Calculated properties

crystal & space group & case & functional & remark & highest zone-center phonon frequency [cm⁻¹] \\
\hline
Ca4La4IrRu & I4/mmm & -0.5% biaxial strain in the (001) plane & PBEsol & without LO-TO splitting & 216 \\
Rb₂ThAu₂Te₄ & C2/m, monoclinic & - & r2SCAN & without LO-TO splitting & 150 \\
PtPdAl₂ & Fm3̄m, cubic & - & SevenNet-l3i5 (machine-learned potential) & without LO-TO splitting & 227 \\
ScTiCo₄Al₂ & P4/mmm, tetragonal & - & MACE-MPA-0 (machine-learned potential) & without LO-TO splitting & 359 \\
Sc₃InN₄ & I4/mmm, tetragonal & pressure: 1.5 GPa & PBEsol & without LO-TO splitting & 527 \\
MgAg₂Cu & I4/mmm, tetragonal & biaxially strained by +1.2% in the (110) plane & PBEsol & without LO-TO splitting & 263 \\
ScZn₂Ge & P4/mmm, tetragonal & - & HSE06 & without LO-TO splitting & 271 \\
TiVGe & P6̄2m, hexagonal & - & PBEsol & without LO-TO splitting & 332 \\